Relaxed structures from a DFT study of Na on Zn's site next to a vacancy of O in ZnO (P63mc)

They can include metastable forms and reference structures, such as a clean host or a free molecule. Learned potentials proposed many of the starting structures, and made any amorphous part.

A periodic cell (NaO69Zn69, charge -1), relaxed in HSE06:
139
Lattice="0 11.2078 -5.2115 8.0885 -8.4059 -5.2115 -8.0885 -8.4059 -5.2115" pbc="T T T"
O -0.006 -9.348 -13.653
O -0.008 -3.727 -13.651
Zn -0.007 -7.472 -13.02
Zn -1.615 -4.672 -13.027
Zn 1.616 -4.667 -13.021
Zn -3.229 -1.869 -13.029
Zn 0.008 -1.864 -13.035
Zn 3.248 -1.861 -13.039
O -0.017 -13.036 -11.059
O -1.63 -10.266 -11.053
O 1.63 -10.268 -11.077
O -3.246 -7.479 -11.052
O -3.227 -1.871 -11.053
O 0.007 -1.869 -11.054
O 3.242 -1.864 -11.057
O -1.614 0.931 -11.051
O 1.602 0.934 -11.051
O -0.023 -7.483 -11.02
O 3.258 -7.487 -11.025
O -1.624 -4.672 -11.042
O 1.618 -4.648 -11.02
O 4.811 0.938 -11.05
Zn 1.617 -6.54 -10.47
Zn -4.781 -0.713 -10.534
Zn -3.395 1.695 -10.536
Zn 0 -14.92 -10.429
Zn -1.63 -12.131 -10.424
Zn 1.625 -12.143 -10.445
Zn 0.004 -9.353 -10.434
Zn -1.633 -6.543 -10.414
Zn -3.245 -3.726 -10.425
Zn -0.007 -3.733 -10.415
Zn 3.252 -3.735 -10.437
Zn -1.611 -0.935 -10.431
Zn 1.624 -0.935 -10.429
Zn 4.87 -0.931 -10.438
Na -6.471 1.865 -10.437
Zn -0.017 1.873 -10.423
Zn 3.212 1.873 -10.42
Zn 6.455 1.862 -10.425
O 1.626 -12.139 -8.457
O 0.006 -9.348 -8.45
O -4.838 -6.531 -8.463
O 1.619 -6.541 -8.465
O -6.463 -3.729 -8.45
O 3.245 -3.736 -8.453
O 6.471 -3.746 -8.451
O -4.841 -0.91 -8.522
O 1.62 -0.937 -8.45
O 4.854 -0.937 -8.454
O -3.254 1.845 -8.523
O -1.622 4.655 -8.456
O -1.612 -12.142 -8.446
O -3.245 -9.361 -8.435
O 3.243 -9.346 -8.444
O -1.632 -6.549 -8.431
O 4.86 -6.54 -8.438
O -3.234 -3.734 -8.447
O -0.005 -3.735 -8.431
O -1.602 -0.937 -8.447
O 0.006 1.873 -8.441
O 3.221 1.867 -8.437
O 6.455 1.869 -8.437
O -4.849 4.68 -8.44
O 1.621 4.686 -8.446
O 4.851 4.669 -8.446
O -6.475 1.868 -8.249
Zn -3.246 -1.854 -7.856
Zn -6.446 -1.844 -7.859
Zn -1.636 0.945 -7.86
Zn -3.245 3.701 -7.861
Zn -1.613 -10.274 -7.816
Zn 1.623 -10.276 -7.818
Zn 4.876 -10.264 -7.812
Zn -3.253 -7.493 -7.806
Zn 0.003 -7.474 -7.835
Zn 3.233 -7.473 -7.829
Zn -4.851 -4.674 -7.815
Zn -1.625 -4.677 -7.818
Zn 1.625 -4.675 -7.838
Zn 4.856 -4.672 -7.812
Zn 0.009 -1.866 -7.801
Zn 3.238 -1.869 -7.822
Zn 6.471 -1.875 -7.822
Zn -4.857 0.934 -7.804
Zn 1.611 0.921 -7.802
Zn 4.846 0.929 -7.82
Zn 0.005 3.746 -7.823
Zn 3.232 3.739 -7.823
Zn -1.609 6.526 -7.823
Zn 1.63 6.56 -7.808
Zn -4.782 -10.316 -7.575
O -6.474 -7.286 -5.895
O 1.627 -4.667 -5.855
O -3.221 -1.859 -5.868
O -1.61 0.948 -5.873
O -3.233 3.715 -5.867
O -0.166 9.248 -5.899
O -3.266 -7.558 -5.825
O -0.001 -7.471 -5.849
O 3.224 -7.468 -5.844
O 6.462 -7.464 -5.836
O -1.62 -4.701 -5.838
O 4.843 -4.666 -5.835
O -4.824 -4.641 -5.839
O 0.022 -1.868 -5.82
O 3.233 -1.867 -5.849
O 1.619 0.906 -5.822
O 3.232 3.739 -5.846
O 0.03 3.755 -5.843
O -1.626 6.498 -5.846
O 1.679 6.604 -5.827
Zn -1.653 -6.588 -5.226
Zn -4.853 -6.529 -5.217
Zn 1.609 -6.528 -5.217
Zn 4.846 -6.538 -5.216
Zn -0.002 -3.753 -5.226
Zn -3.213 -3.72 -5.216
Zn 3.231 -3.721 -5.197
Zn -4.842 -0.948 -5.211
Zn -1.607 -0.919 -5.237
Zn 4.838 -0.939 -5.195
Zn -3.224 1.861 -5.206
Zn 0.008 1.877 -5.231
Zn 3.23 1.872 -5.219
Zn -1.619 4.644 -5.221
Zn 1.643 4.725 -5.218
Zn -0.006 7.465 -5.219
Zn 1.643 -0.954 -5.132
O 0.005 -3.758 -3.257
O -1.61 -0.923 -3.264
O 0 1.868 -3.26
O -3.219 -3.726 -3.235
O 3.249 -3.718 -3.227
O 1.689 -0.976 -3.144
Zn 0.002 -1.883 -2.602
Zn -1.602 0.932 -2.602
Zn 1.628 0.936 -2.597
Zn 0.012 3.731 -2.613

A periodic cell (NaO69Zn69, charge +1), relaxed in HSE06:
139
Lattice="0 11.2078 -5.2115 8.0885 -8.4059 -5.2115 -8.0885 -8.4059 -5.2115" pbc="T T T"
O 0.013 -3.728 -13.654
O 0.001 -9.347 -13.648
Zn -1.596 -4.678 -13.063
Zn -3.222 -1.881 -13.065
Zn 0.021 -7.464 -13.031
Zn 1.625 -4.681 -13.023
Zn 0.011 -1.871 -13.032
Zn 3.239 -1.859 -13.005
O -3.235 -7.439 -11.07
O -1.593 -4.673 -11.074
O -3.221 -1.869 -11.073
O -1.615 0.928 -11.065
O -0.001 -13.052 -11.046
O -1.604 -10.274 -11.044
O 1.627 -10.273 -11.031
O -0.002 -7.485 -11.033
O 3.258 -7.49 -11.015
O 1.632 -4.656 -11.024
O 0.002 -1.855 -11.046
O 3.239 -1.872 -11.028
O 1.634 0.917 -11.047
O 4.842 0.925 -11.029
Zn 1.623 -6.539 -10.452
Zn -3.198 -3.792 -10.452
Na -6.41 1.844 -10.476
Zn 0.028 -14.942 -10.43
Zn -1.61 -12.143 -10.423
Zn 1.624 -12.149 -10.416
Zn 0.014 -9.339 -10.411
Zn -1.599 -6.534 -10.437
Zn 0.015 -3.731 -10.439
Zn 3.234 -3.729 -10.384
Zn -1.603 -0.941 -10.416
Zn 1.63 -0.945 -10.405
Zn 4.853 -0.936 -10.401
Zn 6.498 1.847 -10.436
Zn 0.062 1.867 -10.446
Zn 3.247 1.872 -10.429
Zn -4.86 -1.403 -10.274
Zn -2.839 2.116 -10.269
O -3.222 -9.319 -8.454
O -4.845 -6.513 -8.488
O -1.621 -6.527 -8.452
O 1.618 -6.542 -8.456
O -6.47 -3.719 -8.463
O -3.244 -3.713 -8.481
O -0.007 -3.728 -8.457
O -1.626 -0.929 -8.45
O -0.023 1.865 -8.473
O 6.482 1.862 -8.45
O -1.642 4.662 -8.466
O 1.602 4.666 -8.459
O -1.618 -12.137 -8.438
O 1.624 -12.143 -8.439
O 0.004 -9.34 -8.429
O 3.24 -9.343 -8.419
O 4.857 -6.539 -8.419
O 3.238 -3.721 -8.395
O 6.475 -3.737 -8.433
O -4.85 -0.936 -8.442
O 1.623 -0.932 -8.417
O 4.844 -0.937 -8.407
O -3.233 1.871 -8.437
O 3.229 1.878 -8.448
O -4.847 4.686 -8.436
O 4.856 4.665 -8.448
O -6.441 1.86 -8.304
Zn -1.606 -10.276 -7.844
Zn 1.628 -10.282 -7.818
Zn 4.861 -10.272 -7.789
Zn 0 -7.462 -7.837
Zn 3.232 -7.47 -7.818
Zn -3.248 -7.435 -7.846
Zn -4.854 -4.657 -7.824
Zn -1.628 -4.655 -7.845
Zn 1.604 -4.679 -7.849
Zn 4.865 -4.675 -7.814
Zn -6.502 -1.871 -7.774
Zn -3.212 -1.876 -7.78
Zn -0.004 -1.871 -7.834
Zn 3.233 -1.86 -7.768
Zn 6.476 -1.871 -7.818
Zn -4.86 0.937 -7.768
Zn -1.603 0.916 -7.784
Zn 1.612 0.951 -7.842
Zn 4.861 0.953 -7.847
Zn -0.021 3.736 -7.845
Zn 3.23 3.745 -7.841
Zn -3.259 3.77 -7.767
Zn -1.625 6.536 -7.805
Zn 1.585 6.528 -7.845
O -3.242 -7.44 -5.858
O -6.439 -7.316 -5.905
O 1.593 -4.683 -5.86
O -4.83 -4.623 -5.855
O -1.628 -4.635 -5.869
O -0.02 -1.857 -5.855
O 1.607 0.968 -5.862
O -0.031 3.729 -5.87
O 3.226 3.771 -5.857
O 1.593 6.526 -5.858
O -0.102 9.238 -5.902
O -0.027 -7.476 -5.847
O 3.228 -7.467 -5.835
O 6.487 -7.477 -5.828
O 4.866 -4.682 -5.83
O -3.237 -1.856 -5.832
O -1.624 0.935 -5.835
O -3.251 3.721 -5.81
O -1.647 6.499 -5.834
O 3.227 -1.86 -5.726
Zn 3.226 -3.809 -5.284
Zn 1.547 -0.878 -5.262
Zn 4.911 -0.883 -5.281
Zn 4.868 -6.563 -5.22
Zn -4.874 -6.479 -5.197
Zn -1.599 -6.462 -5.226
Zn 1.606 -6.549 -5.228
Zn -3.234 -3.714 -5.188
Zn -0.006 -3.723 -5.236
Zn -4.85 -0.941 -5.176
Zn -1.632 -0.926 -5.197
Zn -3.235 1.86 -5.176
Zn -0.018 1.877 -5.214
Zn 3.232 1.892 -5.244
Zn 1.566 4.615 -5.222
Zn -1.635 4.654 -5.193
Zn -0.051 7.463 -5.2
O -0.011 -3.754 -3.268
O -0.013 1.886 -3.254
O 3.226 -3.759 -3.245
O -3.233 -3.73 -3.22
Zn 3.226 -1.863 -3.197
O -1.631 -0.922 -3.24
O 1.59 -0.911 -3.235
Zn -0.038 -1.889 -2.606
Zn -1.606 0.935 -2.589
Zn 1.616 0.988 -2.608
Zn 0.005 3.738 -2.591

A periodic cell (NaO69Zn69, net moment 1 μB), relaxed in HSE06:
139
Lattice="0 11.2078 -5.2115 8.0885 -8.4059 -5.2115 -8.0885 -8.4059 -5.2115" pbc="T T T"
O -0.001 -3.729 -13.651
O -0.005 -9.349 -13.649
Zn 0.005 -7.468 -13.026
Zn -1.608 -4.677 -13.041
Zn 1.618 -4.675 -13.023
Zn -3.22 -1.882 -13.049
Zn 0.01 -1.87 -13.034
Zn 3.242 -1.86 -13.023
O -0.011 -13.047 -11.051
O 1.625 -10.271 -11.054
O -3.243 -7.463 -11.057
O -1.615 -4.67 -11.054
O -3.22 -1.872 -11.066
O 0.005 -1.865 -11.052
O -1.611 0.924 -11.061
O -1.623 -10.27 -11.046
O -0.016 -7.482 -11.027
O 3.255 -7.489 -11.018
O 1.622 -4.653 -11.023
O 3.239 -1.868 -11.043
O 1.611 0.928 -11.048
O 4.823 0.933 -11.04
Zn 1.617 -6.539 -10.459
Na -6.422 1.84 -10.463
Zn 0.011 -14.935 -10.428
Zn -1.622 -12.138 -10.427
Zn 1.621 -12.146 -10.43
Zn 0.006 -9.345 -10.426
Zn -1.62 -6.538 -10.426
Zn -3.23 -3.756 -10.433
Zn 0.001 -3.735 -10.425
Zn 3.241 -3.733 -10.415
Zn -4.822 -1.017 -10.414
Zn -1.602 -0.943 -10.421
Zn 1.625 -0.939 -10.419
Zn 4.86 -0.932 -10.422
Zn -3.155 1.883 -10.414
Zn 0.015 1.874 -10.429
Zn 3.225 1.872 -10.423
Zn 6.474 1.856 -10.428
O -4.845 -6.523 -8.474
O 1.616 -6.54 -8.459
O -6.47 -3.728 -8.452
O -3.239 -3.727 -8.459
O -4.847 -0.925 -8.473
O -3.245 1.858 -8.473
O -0.008 1.869 -8.452
O -1.631 4.66 -8.456
O 1.61 4.674 -8.452
O -1.616 -12.141 -8.444
O 1.623 -12.14 -8.448
O -3.228 -9.336 -8.442
O 0.006 -9.343 -8.442
O 3.239 -9.344 -8.432
O -1.626 -6.537 -8.442
O 4.855 -6.538 -8.428
O -0.007 -3.732 -8.442
O 3.239 -3.73 -8.429
O 6.469 -3.741 -8.44
O -1.616 -0.933 -8.448
O 1.617 -0.935 -8.438
O 4.848 -0.937 -8.435
O 3.223 1.87 -8.441
O 6.465 1.865 -8.441
O -4.849 4.682 -8.437
O 4.851 4.664 -8.448
O -6.462 1.864 -8.278
Zn -4.831 -10.289 -7.961
Zn -1.601 -10.28 -7.833
Zn 1.624 -10.278 -7.816
Zn 4.865 -10.267 -7.8
Zn -3.25 -7.454 -7.825
Zn 0.001 -7.468 -7.835
Zn 3.23 -7.472 -7.823
Zn -4.855 -4.665 -7.816
Zn -1.626 -4.667 -7.827
Zn 1.615 -4.676 -7.841
Zn 4.855 -4.673 -7.811
Zn -6.476 -1.862 -7.817
Zn -3.23 -1.868 -7.816
Zn 0.002 -1.868 -7.815
Zn 3.234 -1.865 -7.804
Zn 6.469 -1.872 -7.818
Zn -4.863 0.937 -7.783
Zn -1.619 0.931 -7.82
Zn 1.611 0.933 -7.819
Zn 4.851 0.938 -7.83
Zn -3.25 3.736 -7.815
Zn -0.009 3.739 -7.828
Zn 3.229 3.739 -7.83
Zn -1.619 6.532 -7.813
Zn 1.598 6.537 -7.825
O -6.46 -7.306 -5.897
O 1.611 -4.673 -5.854
O -1.618 0.942 -5.853
O 0.003 3.744 -5.851
O 3.227 3.752 -5.851
O -0.136 9.246 -5.897
O -3.257 -7.499 -5.841
O -0.014 -7.473 -5.848
O 3.223 -7.469 -5.839
O 6.47 -7.47 -5.832
O -1.626 -4.675 -5.85
O 4.848 -4.673 -5.83
O -4.829 -4.633 -5.845
O -3.23 -1.859 -5.849
O 0.001 -1.864 -5.835
O 3.229 -1.864 -5.808
O 1.612 0.932 -5.839
O -3.242 3.719 -5.84
O -1.638 6.499 -5.84
O 1.633 6.566 -5.841
Zn -4.869 -6.503 -5.205
Zn -1.629 -6.535 -5.22
Zn 1.606 -6.538 -5.223
Zn 4.853 -6.55 -5.219
Zn 3.226 -3.752 -5.239
Zn -3.224 -3.719 -5.202
Zn -0.007 -3.74 -5.231
Zn -4.849 -0.945 -5.194
Zn -1.62 -0.922 -5.218
Zn 1.603 -0.924 -5.198
Zn 4.862 -0.917 -5.236
Zn -3.232 1.861 -5.19
Zn -0.005 1.877 -5.223
Zn 3.229 1.88 -5.231
Zn -1.627 4.649 -5.205
Zn 1.609 4.675 -5.214
Zn -0.034 7.467 -5.206
O -0.005 -3.754 -3.261
O -1.625 -0.921 -3.253
O -0.011 1.877 -3.257
O -3.228 -3.728 -3.227
O 3.236 -3.747 -3.233
O 1.631 -0.941 -3.191
Zn -0.029 -1.887 -2.601
Zn -1.609 0.934 -2.595
Zn 1.616 0.969 -2.6
Zn 0.003 3.734 -2.601
